DFT results

Task: estimate the LAK on r2SCAN geometries result for Ta-substituted SnO2 (P42/mnm, 3.12% of the Sn sublattice, dopant concentration 8.6×10²⁰ cm⁻³) (neutral dopants in a periodic supercell, undoped r2SCAN lattice parameters, without SOC) (remark: not checked against measurements).
Answer: mean energy of the second-lowest Ta d level in the conduction band (above the valence band edge) 4.59 eV, bottom of the second-lowest Ta d level in the conduction band (above the valence band edge) 4.42 eV, top of the second-lowest Ta d level in the conduction band (above the valence band edge) 4.71 eV, filling of the second-lowest Ta d level in the conduction band 0.0 % and share on Ta of the second-lowest Ta d level in the conduction band 70 %